Calculated properties

compound & symmetry & theory & result \\
\hline
BaHfF6 & Fm-3m & r2SCAN & formation energy per atom -4.12 eV per atom \\
YPd$_{4}$Sn & #55 & r2SCAN & zz component of the Y electric-field-gradient tensor in its principal axis system -8.14 ×10²¹ V/m²; asymmetry parameter η of the Y EFG tensor 0.30; zz component of the Sn electric-field-gradient tensor in its principal axis system 15.3 ×10²¹ V/m²; asymmetry parameter η of the Sn EFG tensor 0.80 \\
Ba$_{2}$Pd$_{5}$Au$_{5}$ & #47 & r2SCAN & CIELAB lightness L* 78; CIELAB a* (+ red, − green) 1; CIELAB yellow-blue coordinate b* 0.00; C* value in CIELAB color space 1 \\
Rh$_{2}$Pt$_{9}$Zn & #123 & HSE06 & theoretical bandgap 0.00 eV \\
Mg$_{30}$ZnMnO$_{32}$ & #123 & r2SCAN+U & valence-band effective DOS at 300 K 1e+21 cm⁻³; VB1–VB2 splitting in the spin channel of the VBM 0.00 eV; absolute energy difference between the majority- and minority-spin VBMs 1.68 eV \\
HoH2 & Fm-3m & r2SCAN & wavelength of the dip in reflectivity 670 nm; reflectance at the dip 1 % \\
TlCaBiI$_{6}$ & #149 & r2SCAN+rVV10 shifted to the HSE06 gap & long-wavelength limit of the optical refractive index n$_{∞}$ 2.28; high-frequency dielectric constant ε$_{∞}$ 5.20; refractive index n (λ = 589 nm) 2.47; double refraction at long wavelengths 0.004; double refraction for 589 nm light 0.003; V$_{d}$ 8.3 \\
RbMo₃Se₃ & P6₃/m & r2SCAN & bulk modulus 33 GPa \\
Sr$_{2}$PdCuP$_{2}$ & #187 & r2SCAN & CIELAB lightness L* 67; CIELAB a* (+ red, − green) -8; CIELAB yellow-blue coordinate b* 2; C* value in CIELAB color space 8 \\
C13H10BrN3O & P-1 & HSE06 & theoretical smallest valence-to-conduction band separation at the same k-point 4.12 eV; theoretical band gap in the presence of spin-orbit coupling 4.12 eV \\
RaCaGe & #129 & r2SCAN & electron effective mass m* 0.22 m₀ \\
Ni$_{6}$Pt & #12 & r2SCAN & second-order elastic constant C$_{11}$ 286 GPa; second-order elastic constant C$_{12}$ 172 GPa; second-order elastic constant C$_{13}$ 159 GPa; second-order elastic constant C$_{22}$ 363 GPa; second-order elastic constant C$_{23}$ 122 GPa; second-order elastic constant C$_{33}$ 369 GPa \\